Compound & Symmetry & Case & Functional & Remark & Work function [eV] \\
\hline
C3NTi3V & R3m, No. 160 & (11-20) face, slab thickness = 6.0 Å & r²SCAN & - & 3.75 \\
Cr5V4 & I4/mmm, No. 139 & (110) face, slab thickness = 12.2 Å & r²SCAN & - & 4.88 \\
BaAu3Ge & I4mm & (100) surface, 11.9 Å film & r2SCAN+SOC & - & 3.79 \\
AuAgSb & F-43m & (110) surface, 9.1 Å film & MGGAC & doubtful & 4.96 \\
AuCuPt2 & R-3m, No. 166 & (11-20) face, slab thickness = 12.4 Å & r²SCAN & - & 5.09 \\
GeTiY & I4/mmm, No. 139 & (100) face, slab thickness = 8.0 Å & r²SCAN & - & 3.51 \\
Al2Ru & I4/mmm, No. 139 & (001) face, slab thickness = 4.2 Å & r²SCAN & doubtful & 3.47 \\
MgZn2Zr & - & (110) thin film, around 12 angstroms thick, outermost magnesium swapped out for silver & LDA & - & 4.02 \\